DFT results

Si(111), with one F on each top Si atom, etch step ClF(g) → Cl (on the site's own Si) + F (on the site's own Si), with the surface's Si-Si (the named bond) and Si-F parted, and Si-F formed (the first reaction of ClF near the Si-Si back bond of (*Si)3SiF), 1.15 nm² cell / r2SCAN+rVV10 / F-Cl separation at the saddle point (bond broken in the reaction): 1.88 angstrom / lower limit of the imaginary vibrational frequency at the transition state: 427 1/cm